Simulation summary

When CH3NH3InGe2Cl6 [P1] is calculated with HSE06, the theoretical direct band gap is 3.25 eV.
When NiN2O6 [R-3] is calculated with r2SCAN+U+rVV10, the compression modulus is 55 GPa.
When the C interstitial (C_i) in full-Heusler AlTaFe2 [Fm-3m] is calculated with r2SCAN (remark: may include the filling of a band), the Eb of one added C atom is -2.62 eV.
When Pt9Ni3Mg4 [Pm-3m] is calculated with r2SCAN, the volume per atom is 14.5 A^3/atom.
When Ir2Fe5Mn [P4/mmm] is calculated with r2SCAN, the compression modulus is 192 GPa.
We ran HSE06 on Cs3Ta2As4O12Cl [C2/m] and found that its theoretical direct band gap is 4.18 eV and its theoretical band-gap energy (incl. SOC) is 4.08 eV.
When PdBaLi [P4/nmm] is calculated with r2SCAN, the density is 5.31 g cm⁻³, the E_compound − E_competing phases is 5 meV atom⁻¹, the cohesion energy is 2.97 eV atom⁻¹ and the electronic density of states at the Fermi level N(EF) is 0.46 per eV per atom.
We ran RPBE on the (0001) surface of Hf2SnN MAX phase [P63/mmc] (slab: large) and found that its energy of hydrogen adsorption with the revised Perdew–Burke–Ernzerhof (RPBE) functional is -1.15 eV.
We ran r2SCAN on Ni3P2 [I4/mmm] and found that its density is 5.99 g cm⁻³, its E_compound − E_competing phases is 30 meV atom⁻¹, its cohesion energy is 4.63 eV atom⁻¹ and its electronic density of states at the Fermi level N(EF) is 0.63 per eV per atom.
When Be3AsN [Pm-3m] is calculated with r2SCAN, the volume per atom is 9.4 A^3/atom.
When CaRhAl [Pnma] is calculated with r2SCAN, the enthalpy of formation is -0.71 eV atom⁻¹.
When ordered Ga0.25Al0.75P [P3m1] is calculated with r2SCAN, the enthalpy of formation is -0.68 eV atom⁻¹.
When the (105) face of Co2CaSi2 [I4/mmm] (non-spin-polarized) is calculated with r2SCAN, the surface energy is 1.63 J m-2.
When the (150) surface of Mg4ZnO5 [Immm] is calculated with the study of adsorption in HSE06+D4 (starting from r2SCAN's structures), the H* adsorption energy ΔE_ads (hybrid DFT, HSE06+D4) is 1.38 eV.
We ran r2SCAN+U+rVV10 on Mn2CaSi4O12 [P-1] and found that its volume per atom is 12.1 A^3/atom.
When V2MgRb2Cs4PoO8 [I-4] is calculated with an optimally tuned hybrid (PBE-based, with a spin-orbit correction), the theoretical band gap indirectness (E_dir − Eg) from the optimally tuned hybrid is 0.00 eV.
We ran r2SCAN on BeThO3 [Pm-3m] and found that its magnetization M is 0.00 μB per atom.
When the (10-10) surface of TeS [P3221] is calculated with r2SCAN+rVV10, the ionization potential (IP) is 5.19 eV.
When SbAs7O20 [P1] is calculated with r2SCAN, the compression modulus is 94 GPa.
When PbO2 [Fm-3m] is calculated with r2SCAN, the theoretical band gap is 0.00 eV. When PbO2 (β, P42/mnm) is measured, the optical gap is 1.7 eV.
We ran r2SCAN on GaO [Pnnm] and found that its enthalpy of formation is -1.73 eV atom⁻¹.
We ran HSE06 on MoNb2O8 [P1] and found that its magnetization M is 0.00 μB per atom.
When TlNb4Hf4Si8Sb4Te4 [Cmmm] is calculated with r2SCAN, the compression modulus is 64 GPa.
When Mn8BeCa7Te8O48 [P1] is calculated with r2SCAN+U, the compression modulus is 113 GPa.